Calculated properties

r2SCAN and r2SCAN+rVV10 predicts that BaAg2ZrS4 [I222] (remark: signs depend on the cell's orientation) has a r52 of 6.49 pm/V, a r63 of 5.04 pm/V and a r41 of 4.96 pm/V.